r2SCAN+rVV10 predicts that the reaction Si-O + H2 → Si-H + H-O of one molecule with one Si-O bond in HfSiO₄ (amorphous) (at one 1.62 Å bond chosen for a low-energy saddle point, where the Si under attack has 4 O neighbours and the leaving O has 1 Si and 2 Hf, its other bonds lying at 98° and 155° to this one) (remark: a learned potential made the glass) has a change in zero-point energy on forming the prereaction complex from the gas-phase molecule and the empty glass of 0.14 eV. r2SCAN+rVV10 predicts that the reaction Ge-S + H2O → Ge-OH + H-S of one molecule with one Ge-S bond in amorphous GeS2 (at one 2.26 Å bond picked as typical, with the attacked Ge bonded to 4 S, and the leaving S to 2 Ge at an angle of 82° to the bond) (remark: a learned potential made the glass) has a change in zero-point energy on forming the prereaction complex from the gas-phase molecule and the empty glass of 0.08 eV, a ZPE(TS) − ZPE(free gas) − ZPE(empty glass) of 0.06 eV and a ZPE(products) − ZPE(free reactant molecule) − ZPE(empty glass) of 0.02 eV. r2SCAN+rVV10 predicts that the reaction Ti-O + H2O → Ti-OH + H-O of one molecule with one Ti-O bond in amorphous TiSi2O6 (at one 1.81 Å bond picked as typical, with the attacked Ti bonded to 4 O, and the leaving O to 1 Si and 1 Ti at an angle of 155° to the bond) (remark: a learned potential made the glass; other bonds change too) has a change in zero-point energy on forming the prereaction complex from the gas-phase molecule and the empty glass of 0.12 eV. r2SCAN+rVV10 predicts that the reaction Si-CH3 + CH3OH → Si-OCH3 + CH4 of one molecule with one Si-CH3 bond in organosilicate glass (SiCOH) with two methyl groups to three Si (modelled as Si27C18O45H54) (at one 1.83 Å bond picked as typical, with the attacked Si bonded to 3 O and 1 C, and the leaving C to 3 H and 1 Si at angles of 109°, 111° and 112° to the bond) (remark: the glass is a bond-switching model) has a change in zero-point energy on forming the prereaction complex from the gas-phase molecule and the empty glass of 0.07 eV, a ZPE(TS) − ZPE(free gas) − ZPE(empty glass) of -0.06 eV and a zero-point contribution to the reaction energy (referenced to the isolated molecule and the empty glass, by-product in the gas phase) of -0.01 eV. r2SCAN+rVV10 gives the reaction Zr-O + H2 → Zr-H + H-O of one molecule with one Zr-O bond in ZrO₂ (amorphous) (for cleavage of one 2.07 Å bond selected for a low transition-state energy, where the attacked Zr has 6 O neighbors and the departing O has 3 Zr neighbors, with angles of 126° and 129° to the bond at that O) (remark: a learned potential made the glass; other bonds change too) a change in zero-point energy on forming the prereaction complex from the gas-phase molecule and the empty glass of 0.19 eV. r2SCAN+rVV10 gives the reaction Si-O + HBr → Si-Br + H-O of one molecule with one Si-O bond in Si₂₂C₂₂O₃₃H₆₆ supercell representing low-k OSG (SiCOH) with one terminal methyl per Si (at one 1.64 Å bond picked for a low transition state, with the attacked Si bonded to O at 1.62, O at 1.64, O at 1.65 and C at 1.84 Å, and the leaving O to 2 Si at an angle of 127° to the bond) (remark: the glass is a bond-switching model) a change in zero-point energy on forming the prereaction complex from the gas-phase molecule and the empty glass of 0.04 eV and a ZPE(products) − ZPE(free reactant molecule) − ZPE(empty glass) of 0.13 eV. r2SCAN+rVV10 gives the reaction Si-O + H2O → Si-OH + H-O of one molecule with one Si-O bond in borophosphosilicate glass with a 3:2:14 molar ratio of boron to phosphorus to silicon (model composition Si₂₈B₆P₄O₇₅) (for one 1.62 Å Si–O bond chosen for its low-energy transition state, attacked Si coordinated by 4 O, leaving O by 2 Si, Si–O–Si angle 144°) (remark: the glass is a bond-switching model) a change in zero-point energy on forming the prereaction complex from the gas-phase molecule and the empty glass of 0.07 eV, a ZPE(TS) − ZPE(free gas) − ZPE(empty glass) of -0.02 eV and a ZPE(products) − ZPE(free reactant molecule) − ZPE(empty glass) of 0.10 eV. r2SCAN+rVV10 predicts that the reaction B-O + H2O → B-OH + H-O of one molecule with one B-O bond in borosilicate glass with four B to 15 Si (modelled as Si30B8O72) (at one 1.36 Å bond picked for a low transition state, with the attacked B bonded to 3 O, and the leaving O to 1 B and 1 Si at an angle of 141° to the bond) (remark: the glass is a bond-switching model) has a change in zero-point energy on forming the prereaction complex from the gas-phase molecule and the empty glass of 0.12 eV, a ZPE(TS) − ZPE(free gas) − ZPE(empty glass) of 0.00 eV and a ZPE(products) − ZPE(free reactant molecule) − ZPE(empty glass) of 0.10 eV. r2SCAN+rVV10 predicts that the reaction Si-O + H2 → Si-H + H-O of one molecule with one Si-O bond in Si₂N₂O (amorphous) (attack at Si bearing 3 O and 1 N, leaving O attached to 2 Si with a bond angle of 89°, at one 1.68 Å bond selected for a low-energy product) (remark: a learned potential made the glass) has a change in zero-point energy on forming the prereaction complex from the gas-phase molecule and the empty glass of 0.15 eV and a ZPE(TS) − ZPE(free gas) − ZPE(empty glass) of 0.12 eV. r2SCAN+rVV10 predicts that the reaction Si-H + H2O → Si-OH + H2 of one molecule with one Si-H bond in amorphous SiCN:H dielectric whose H atomic fraction is 21% (represented by Si₄₆N₃₂C₂₆H₂₈) (one site selected for low TS energy, d(Si–H) = 1.49 Å, attacked Si with 1 H, 1 N and 2 C neighbors, leaving H with 1 Si) (remark: the glass is a bond-switching model; this glass's gap and easiest reactions may be those of defects) has a change in zero-point energy on forming the prereaction complex from the gas-phase molecule and the empty glass of 0.09 eV and a zero-point contribution to the reaction energy (referenced to the isolated molecule and the empty glass, by-product in the gas phase) of -0.15 eV. r2SCAN+rVV10 gives the reaction Si-C + HCl → Si-Cl + H-C of one molecule with one Si-C bond in amorphous SiCN:H dielectric whose H atomic fraction is 39% (represented by Si₃₆N₂₂C₂₈H₅₄) (at a typical Si–C linkage of 1.87 Å, target Si bonded to 1 N and 3 C, leaving C to 2 H and 2 Si, with Si–C–X angles of 105°, 113° and 117°) (remark: the glass is a bond-switching model) a change in zero-point energy on forming the prereaction complex from the gas-phase molecule and the empty glass of 0.03 eV and a ZPE(products) − ZPE(free reactant molecule) − ZPE(empty glass) of 0.17 eV. r2SCAN+rVV10 predicts that the reaction Si-CH3 + H2 → Si-H + CH4 of one molecule with one Si-CH3 bond in OSG (SiCOH) with one methyl group per three Si atoms (modeled as Si₃₀C₁₀O₅₅H₃₀) (one bond chosen for a low TS, 1.83 Å long, coordination 3 O + 1 C at the attacked Si and 3 H + 1 Si at the leaving C, angles to the bond at that C 107°, 112°, 113°) (remark: the glass is a bond-switching model) has a change in zero-point energy on forming the prereaction complex from the gas-phase molecule and the empty glass of 0.02 eV and a zero-point contribution to the reaction energy (referenced to the isolated molecule and the empty glass, by-product in the gas phase) of 0.18 eV.